1. CaYCu2Ga (Imm2), in the unit cell of CaYIr2Ga: GGA-PBEsol density of states within about 0.2 eV of the Fermi level 0.584 states/eV per atom
2. ordered TaSnS3.5Se0.5 (P3m1): r2SCAN+rVV10 elastic constant C33 36.00 GPa, elastic constant C44 11.23 GPa, Poisson's ratio (Hill average) 0.235
3. Nb5Te2 (I4/mmm): HSE06+D3(BJ) (remark: without LO-TO splitting) highest zone-center phonon frequency 251 cm⁻¹
4. Li2CdTl (F-43m): GGA-PBEsol (remark: without LO-TO splitting) highest zone-center phonon frequency 302 cm⁻¹